{"formula": "orthorhombic KFeMoO5", "sg": "Pnna, no. 52", "xc": "DFT (r2SCAN)", "magnetic moment [μB/atom]": 0.00}
{"formula": "monoclinic KGd2Cl4", "sg": "C2/m, no. 12", "xc": "DFT (r2SCAN)", "density [g/cm³]": 4.35, "energy above competing phases [meV/atom]": 16, "cohesive energy [eV/atom]": 4.18}